First-principles data

Task: estimate the HSE result for the (11$\bar{2}$0) face of wurtzite mercury telluride (6.9 Å thick film).
Answer: computed band gap 1.80 eV
Experimentally, bulk HgTe (phase not stated) has a band gap of 0.0 eV (zero-gap material).